| crystal | space group | method | formation energy [eV per atom] |
|---|---|---|---|
| Cu3Ag2Al2 | C2/m | r2SCAN | -0.10 |